Formula	Symmetry	System	Functional	Remark	Result
CsK$_{3}$Cl$_{4}$	R$\bar{3}$m	(11$\bar{2}$0) face, film thickness 11.6 Å	WC	-	calculated band gap 4.58 eV
WSiGe	Pmmn	(010) face, film thickness 8.0 Å	GGA-PBEsol	-	mean distance to the nearest neighbour 2.591 Å; distance between the film's outermost nuclei 6.914 Å; shortest distance between two atoms 2.510 Å
CdZn$_{3}$S$_{3}$Se	Cm	antimony-on-selenium substitution (Sb$_{\mathrm{Se}}$), +1.6% biaxial strain in the (001) plane (indexed on the ordered cell), 1 in 4	GGA-PBE	doubtful	net spin moment of the cell 0.111 μB; largest spin moment on one atom 0.021 μB
GaSnTe$_{2}$	P4/mmm	(110) face, film thickness 9.1 Å	r²SCAN	-	surface energy 0.19 J/m²
majindeite (Mg$_{2}$Mo$_{3}$O$_{8}$)	-	-	GGA-PBE	doubtful: the cell's symmetry or starting geometry may have kept it from a lower structure	density of states within about 0.4 eV of the Fermi level 0.071 states/eV per atom
L10 NiPt	P4/mmm	(110) face, film thickness 9.5 Å	GGA-PBEsol	-	surface energy 2.43 J/m²
HfVO$_{4}$	P$\bar{4}$2$_{1}$m	-	WC	doubtful: it includes the strain energy of another functional's geometry	energy of formation -3.02 eV per atom
HfSeS	-	sheet	GGA-PBEsol	-	lattice constant a 6.309 Å; lattice constant b 10.97 Å; mean distance to the nearest neighbour 2.565 Å; height between the outermost atoms 3.205 Å; mean distance from Se to its 3 nearest neighbours 2.659 Å